First-principles data

Q: What does GGA-PBEsol give for K$_2$PdClBr$_3$ (space group Amm2) (remark: doubtful)?
A: The static dielectric constant is 5.7.

Task: estimate the r²SCAN result for SnSiGe$_2$ (space group R3m) ((0001) plane strained biaxially by +3%, remaining dimensions unchanged).
Answer: density of states within about 0.2 eV of the Fermi energy 0.040 states/eV per atom, energy relative to the unstrained structure 20.47 meV atom⁻¹ and half-trace of the in-plane stress tensor (compression negative) 4.242 GPa